Calculated properties

According to HSE06+D3(BJ), a neutral Se vacancy defect (site 7 of 7) in Hf4Se7Te (P3m1, No. 156) (36-atom cell) has a density of states within about 0.4 eV of the Fermi level of 0.232 states/eV per atom. At the HSE level, Mg3La4Zn (P4/mmm) shows a density of states within about 0.4 eV of the Fermi level of 0.820 states/eV per atom.